Calculated properties

ordered In₀.₅Ga₀.₅Te (space group I4/mcm), +2.4% biaxial strain in the (001) plane; r2SCAN (remark: without LO-TO splitting); highest-frequency Γ mode without LO–TO splitting: 222 cm-1